[at 532 nm, r2SCAN carried to HSE06's gap by Miller's rule] phospham [Cc, monoclinic], wavelength: 532: highest phase-matchable effective SHG coefficient at 532 nm = 0.00 pm/V, d_eff²/n³ for phase-matched SHG at 532 nm = 0.00 pm²/V², powder SHG coefficient at 532 nm = 3.07 pm/V, largest nonlinear optical coefficient d over all directions at 532 nm with all waves co-polarised = 4.42 pm/V